Simulation summary

Within PET-OMAD-S (machine-learned potential), orthorhombic IrPtAl2 in Cmme is found to have a heat of formation of -0.85 eV per atom.
BaS2O6 in R3 was studied in SCAN+rVV10, where its electron effective mass m* equals 0.82 m₀.